Computed values

Calculations on V9Nb2 (C2/m, #12) (at p = 3 GPa) with SCAN yield an electronic DOS in a window of about ±0.4 eV centered on the Fermi energy of 1.528 states/eV per atom. With HSE, we obtain for SnIn2Se2Te2 (Imm2) a computed band-gap energy of 0.00 eV.